First-principles data

formula & space group & system & theory & calculated VBM–CBM gap [eV] \\
\hline
CsMg3ZnPAs2 & Pmm2 & biaxially strained by -1.5% in the (010) plane & HSE06 hybrid DFT & 1.58 \\